Simulation summary

formula & space group & system & functional & remark & result \\
\hline
polar Pca2₁ HfO$_{2}$ containing Y on 6.25% of cation sites together with compensating O-site vacancies on 1.56% of O sites & - & (001) film at -3% biaxial strain, one quasi-random Hf30Y2O63 cell, single domain, axis 1 the long one and 3 along the polarization as counted from fluorite & r²SCAN & not checked against measurements & elastic constant C$_{11}$ 466 GPa; elastic constant C$_{22}$ 406 GPa; elastic constant C$_{33}$ 442 GPa; elastic constant C$_{23}$ 160 GPa; elastic constant C$_{13}$ 150 GPa; elastic constant C$_{12}$ 215 GPa \\
Al & Fm-3m & Ru migration by the vacancy mechanism, path: the lowest for long-range travel, on Al's site, paired with a vacancy of Al & r²SCAN & - & migration barrier 2.08 eV \\
half-Heusler BiNiMg & F-43m, cubic & - & r2SCAN + Boltzmann transport & this method missed its lab check & λ$_{mfp}$ at 295 K, from ρλ/ρ$_{e}$-ph 11.3 nm; current-weighted electron MFP at 295 K 11.8 nm \\
perovskite BaZrO3 & - & (110) film at +2% biaxial strain, space group Ibam & HSE06 on r2SCAN+rVV10 geometries & not checked against measurements & computed E$_{g}$ 4.52 eV \\
isolated H adatom on free-standing single-layer antimonene (β phase) & - & - & r2SCAN+rVV10+SOC & such values missed their lab check & trap level E$_{t}$ − E$_{v}$ (0/+) 0.04 eV; trap depth E$_{c}$ − E$_{t}$ (0/+) 1.20 eV; vacuum-referenced (+1/0) charge transition level -4.77 eV; trap level E$_{t}$ − E$_{v}$ (-/0) 0.90 eV; trap depth E$_{c}$ − E$_{t}$ (-/0) 0.33 eV; vacuum-referenced (0/-1) charge transition level -3.90 eV \\
wet-etch reaction in which HF in water breaks the Si-Si bond of silicon modeled as a Si(SiH$_{3}$)F$_{2}$-SiH$_{3}$ cluster & - & 3 further explicit waters, etchant at 1 mol/L, associative path & PBE0-D3(BJ)/SMD//B3LYP-D4 & this method missed its lab check; the change with temperature is unreliable & log10 of the per-bond transition state theory rate in s⁻¹ at 80 °C in 1 M etchant -0.1 \\
single Cr atom on Se-deficient freestanding monolayer 1T-HfSe$_{2}$, with a closest pair of Se atoms removed from the top and bottom surfaces & - & - & r2SCAN+rVV10 & not checked against measurements; the empty opening is metastable; assumes that the spin changes freely & penetration barrier through the sheet from the landing site 1.12 eV \\
reaction Ta((CH3)3CN)(NH2)* → Ta((CH3)3CN)* + NH2* on N-terminated ε-TaN(10-11) & - & - & harmonic transition-state theory on RPBE//rev-vdW-DF2 & - & base-10 logarithm of the forward reaction rate constant in s⁻¹ at 200 °C 2.8; base-10 logarithm of the forward reaction rate constant in s⁻¹ at 300 °C 4.6; base-10 logarithm of the forward reaction rate constant in s⁻¹ at 400 °C 5.9; log10 k$_{b}$ (s⁻¹ per site, unit coverages) at 300 °C 8.9 \\
second transition state in the aqueous cleavage of the Si-O bond of SiF-O at a corner of the cage Si4O6, whose other corners bear H (a cluster model of SiO2) by F⁻ & - & 3 further explicit waters, etchant at 1 mol/L, associative path; at this point: Si-O breaks & ωB97M-V/SMD//B3LYP-D4 & - & Wiberg index of the scissile Si–O bond to the leaving group 0.20; IAO partial charge of the central Si 2.00 e; intrinsic atomic orbital (IAO) charge of the departing oxygen -1.02 e \\
methylated a-SiO$_{2}$ (SiOCH model) with 2.8 Si-CH$_{3}$ and 1.4 OH per nm² & - & bis(cyclopentadienyl)ruthenium adsorbed on a full inhibitor layer of bis(dimethylamino)dimethylsilane (bound by SiMe2(NMe2)2 + H* → SiC4H12N* + C2H7N; 0.7 per nm²), 1.45 nm² cell, gas at 10 Pa & transition-state theory on optB88-vdW//r2SCAN+rVV10 & not checked against measurements; one patch of a glass that a learned potential made; the slab may have a lower form; with estimated vibrations & base-10 logarithm of the equilibrium fractional coverage of the intact adsorbate at 250 °C, without reactions -5.4 \\
AlCp adsorbed on Al-terminated θ-CuAl2(001) & - & - & RPBE//rev-vdW-DF2 & the same calculation in rev-vdW-DF2 missed its lab check on binding energies & Gibbs adsorption energy within the harmonic approximation at 200 °C and 10 Pa 0.34 eV; Gibbs adsorption energy within the harmonic approximation at 300 °C and 10 Pa 0.58 eV; Gibbs adsorption energy within the harmonic approximation at 400 °C and 10 Pa 0.81 eV \\
In-Ga-Zn oxide (amorphous, 1:1:2 metal atomic ratio) & - & In atom (with a share of the trapped electrons; neighbours O at 2.16, 2.18, 2.19 and 2.38 Å; nearest metal In at 2.86 Å; 2.07 Å from the defect) at an O vacancy holding one H (charge -1; as H on metal; the missing O was bonded to 1 In, 1 Ga and 2 Zn; nearest metals In at 1.7 Å, In at 2.1 Å, Zn at 2.2 Å, Ga at 2.7 Å and Zn at 3.2 Å) & r2SCAN ΔSCF & not checked against measurements; a learned potential made the glass; metals trap two of the electrons, and in HSE06 such forms are almost never as stable as charge +1; includes a lasting rearrangement of the glass; without the cell's charged background, about 0.2 eV higher per unit of positive charge & In 3d core-level shift (CLS) from the mean In binding energy in the pristine film -0.34 eV \\
single gas-phase pair of neutral As and Ta atoms & - & lowest electronic state found, spin-unrestricted & scalar-relativistic r2SCAN & spin-contaminated, so the true ground state's may differ & difference between the numbers of majority- and minority-spin electrons at 1.2 Å 2; difference between the numbers of majority- and minority-spin electrons at 1.6 Å 0.00; difference between the numbers of majority- and minority-spin electrons at 1.8 Å 0.00; difference between the numbers of majority- and minority-spin electrons at 2 Å 0.00 \\
amorphous In-Ga-Zn oxide (In:Ga:Zn = 5:1:6) & - & O atom (bonded to 1 In, 1 Ga and 2 Zn; 2.95 Å from the defect) at interstitial H (charge +1; as a hydroxyl; nearest metals Zn at 2.5 Å, Zn at 2.6 Å, In at 2.7 Å, In at 3.0 Å and Zn at 3.3 Å) & r²SCAN & not checked against measurements; a learned potential made the glass; without the cell's charged background, about 0.2 eV higher per unit of positive charge; with the core hole its sign may differ & O 1s binding energy shift in the initial-state approximation, relative to the O mean in the pristine film 0.18 eV; initial-state chemical shift of the O 1s XPS binding energy from the same atom's defect-free value -0.01 eV \\
Si(nPr)(OMe)3 adsorbed on amorphous Si2N2O with 1.7 NH2, 3.4 OH and 3.4 NH per nm² & - & coverage 0.85 per nm², intact & r2SCAN+rVV10 & one small patch, and a learned potential made the glass; the surface is metastable, as it has a lower form & distortion energy of the surface on adsorption 0.20 eV; molecular deformation energy on adsorption 0.10 eV; E$_{int}$ between the deformed adsorbate and surface -1.19 eV; adsorption energy contribution from nonlocal vdW correlation -0.49 eV \\
H-terminated Si$_{0.5}$Ge$_{0.5}$(100)-(2×1) surface with one H per dimer atom & - & etch step (*Ge)2Ge(OH)2 + H2O(g) + H2O(g) → (*Ge)Ge(OH)3 + *GeH + H2O(g) (H2O breaking the Ge-Ge back bond, with a second H2O as the proton's relay; once the site has reacted with 1 H2O), 1.22 nm² cell & transition-state theory on HSE06-D3(BJ)//r2SCAN+rVV10 & r2SCAN+rVV10 missed its lab check on barriers; a lower path may exist; one random arrangement of the alloy & base-10 logarithm of the forward rate constant in s⁻¹ at 25 °C, with the adsorbed state as the initial state -25.9; base-10 logarithm of the forward rate constant in s⁻¹ at 250 °C, with the adsorbed state as the initial state -9.6; base-10 logarithm of the forward rate constant in s⁻¹ at 600 °C, with the adsorbed state as the initial state -0.9 \\